{"formula": "B5N2P2As", "sg": "Cm", "xc": "HISS", "CBM effective mass [m₀]": 0.33}